Computed values

With PBE, we obtain for WHfO4 (space group Pmmm) a mean density of states in a window of roughly ±0.4 eV centred on EF of 0.496 states/eV per atom.